DFT results

We ran PBE+D3 on trigonal ordered Cd₀.₂₅Zn₀.₇₅S₀.₅Se₀.₅ in P3m1, #156 and found that its mean electron effective mass is 0.12 electron masses. When orthorhombic ordered W₀.₇₅Mo₀.₂₅O₃ in Pmm2, #25 is calculated with DFT (PBE), the calculated band gap is 0.39 eV.